Computed values

SrCoO6At (P312)
functional: PET-MAD-S 1.6 (machine-learned potential)
volume: 14.0 Å³ per atom

VNiGa2 (P4/mmm), (110) surface, 7.7 Å film
functional: MACE-MPA-0 (machine-learned potential)
surface energy: 1.27 J/m²

BiInTe<sub>2</sub> (R-3m), (11-20) facet, t<sub>film</sub> = 4.5 Å
functional: r²SCAN
calculated band gap: 0.74 eV

InCoRhTi (I-4m2), Mn dopant on a Co site, substituted fraction x = 1/8
functional: PET-OMat-S (machine-learned potential)
substitution energy: 0.30 eV

TiHfSi (Pnma), (010) facet, t<sub>film</sub> = 3.6 Å
functional: r2SCAN+SOC
calculated band gap: 0.00 eV

NaAlP2S6 (Fdd2), neutral Na interstitial, 40-atom cell, from the pure elements
functional: HSE
remark: doubtful: it includes the strain energy of another functional's geometry
defect formation energy: 0.12 eV

Mo<sub>3</sub>NbS<sub>8</sub> (Cm), atomically thin sheet, 2-layer stack
functional: rev-vdW-DF2
work function: 6.00 eV

OsLi<sub>2</sub>Cl<sub>6</sub> (R-3)
functional: DFT-LDA
remark: doubtful: it includes the strain energy of another functional's geometry
energy of formation: -1.23 eV per atom

Al<sub>2</sub>Zn<sub>2</sub>Mg<sub>7</sub> (C2/m)
functional: r2SCAN+rVV10
remark: doubtful: it includes the strain energy of another functional's geometry
energy of formation: 0.00 eV per atom

ordered W<sub>0.8</sub>Mo<sub>0.2</sub>S<sub>2</sub> (R3m), P dopant on a S site (site 5 of 10), substituted fraction x = 1/30
functional: HSE06+D3(BJ)
substitution energy: 2.00 eV

LaRb<sub>2</sub>CsF<sub>6</sub> (C2/m), (010) facet, t<sub>film</sub> = 7.0 Å
functional: GGA-PBEsol
ionization potential: 6.50 eV

AlCu<sub>2</sub>Ba (R-3m)
functional: GGA-PBEsol
volume: 22.2 Å³ per atom

Pd<sub>4</sub>SiP (I4<sub>1</sub>/amd)
functional: GGA-PBEsol
density of states within about 0.4 eV of the Fermi level: 0.567 states/eV per atom

TlK (Cmce), neutral K vacancy (next to 6 K and 4 Tl), supercell of 24 atoms
functional: HSE
calculated gap between filled and empty levels: 0.000 eV
net spin moment of the cell: 1 μB
largest spin moment on one atom: 0.056 μB

Ge<sub>3</sub>N<sub>4</sub> (germanium(IV) nitride) (P31c), Ta dopant on a Ge site (site 2 of 2), substituted fraction x = 1/12
functional: HSE
calculated widest gap near the Fermi level: 3.639 eV
calculated gap between filled and empty levels: 0.000 eV

HfTiCu3 (P4/nmm), (100) surface, 9.5 Å film
functional: r2SCAN+SOC
density of states within about 0.2 eV of the Fermi level: 0.631 states/eV per atom